DFT results

* Mo(HCl)(NH)Cl$_{3}$* dissociation to Mo(NH)Cl$_{3}$* + HCl* on β-Mo$_{2}$N(001) (Mo/N termination): harmonic transition-state theory on optB88-vdW//rev-vdW-DF2 (remark: the same calculation in rev-vdW-DF2 missed its lab check on barriers; only an estimate, as no saddle converged) log10 of the forward rate coefficient in s⁻¹ at 200 °C 9.0, log10 of the forward rate coefficient in s⁻¹ at 300 °C 9.7, log10 of the forward rate coefficient in s⁻¹ at 400 °C 10.1
* cyclic surface species cyclo[C(CHCH$_{3}$)CHCHCHCH] on the mixed nickel/silicon-terminated NiSi(111) face: rev-vdW-DF2 (remark: this method missed its lab check) E$_{ads}$ (negative if bound) -2.38 eV, ΔE$_{f}$ [CH$_{4}$(g)/H$_{2}$(g) reference] 5.90 eV
* clean RuAl(110) surface, surface Ru atom (bonded to 6 Al and 4 Ru, and to Cl of the adsorbate; level with the adsorbate-free surface's top heavy atom; one of 2 alike) beside reacted HfCl4 (split into Cl3Hf (on Al and Ru) and Cl (on Al and Ru)), coverage = 1.00/nm2: RPBE ΔSCF on r2SCAN+rVV10 geometries (remark: its lab check passed, but had no case like this; its calibration, in a metal, may not carry over; other products may be lower) Ru 3d5/2 core-level binding energy (CLBE, Fermi-level reference, aligned to one measured peak) 278.67 eV
* oxo-transfer reaction MoO$_{2}$Br$_{2}$ + CO → MoOBr$_{2}$ + CO$_{2}$ in the gas phase: ωB97M-V//ωB97X-D3(BJ) (remark: this method missed its lab check on activation energies) enthalpy barrier at 298 K with respect to the free reactants on the triplet potential energy surface 242.4 kJ mol⁻¹
* gaseous AlCl(OSiH3)⁻, singlet, anion of: chloro(siloxo)aluminium: ωB97X-D3(BJ) Al–Cl interatomic distance 2.318 Å, Al–O interatomic distance 1.781 Å, ∠Cl–Al–O 96 deg
* wurtzite GaN with Gd on 8.33% of the cation sites, (0001) film at +1% biaxial strain, one quasi-random Ga44Gd4N48 cell, uniform polarization reversal through the layered hexagonal structure: r2SCAN+rVV10 (remark: this method missed its lab check; real films switch at far lower fields) forward intrinsic coercive field (maximum-slope estimate from the switching path) 38.4 MV/cm, intrinsic coercive field from the maximum slope of the switching path, backward 38.4 MV/cm
* Ru(EtCp)2 adsorbed on bare AlN(10-10), associative (non-dissociative) adsorption at 0.59 nm⁻²: r2SCAN+rVV10 (remark: partly dissociated, with a bond stretched by over 18%) adsorbate net charge from Bader analysis -0.43 e, VL shift upon adsorption -0.62 eV
* Ca atom inserted into amorphous SiO$_{2}$, in the +2 charge state, mean over the most stable site of each cell: DFT-r2SCAN (remark: this method missed its lab check; a learned potential made the glass) nearest-neighbour distance from Ca 2.41 Å
* adsorbate-free (111) surface of CoSi$_{2}$ with Si/Co/Si as its top three atomic layers, intact adsorbed CF2, coverage = 0.91/nm2: r2SCAN on r2SCAN+rVV10 geometries (remark: at best metastable, as a reacted form is lower) work function of the adsorbate-covered surface 5.42 eV
* CCHCHCCCO on Ir(211): rev-vdW-DF2 q$_{ads}$ (Bader) -0.79 e, work-function difference between the surface with and without the adsorbate, one adsorbate per 1.09 nm² -0.20 eV, highest adsorbate normal-mode frequency (harmonic approximation) 3061 cm^-1
* hexagonal wurtzite GaN(0001) slab between the C-terminated (111) surfaces of two TaC electrodes shorted together, film: 8 cation layers, single domain, electrodes: rock-salt TaC strained to film: LDA on r2SCAN+rVV10 geometries (remark: not checked against measurements; an interface reacted) internal electric field along the film normal (positive along the polarization) 4.2 MV/cm
* TiN(001)/a-Al$_{2}$O$_{3}$/TiN(001) MIM structure with 5.2 added oxygen atoms per nm², Al atom (bonded to 3 O at 1.72 to 1.77 Å and 1 N at 1.88 Å; bonded to the added N; 2.6 Å into the amorphous Al2O3 from the electrode's outer plane) at interstitial N (1.0 Å outside the electrode's outer plane) in a stack: LAK ΔSCF on r2SCAN geometries (remark: atoms' shifts narrowly missed their lab check; one small model of the interface; the stack has a lower, rebuilt form; includes a wider rearrangement of the stack; atoms move off their sites; the oxide's binding energies are probably too high) Al 2p core-electron binding energy (CEBE) from the Fermi level, with one-line calibration to experiment 73.63 eV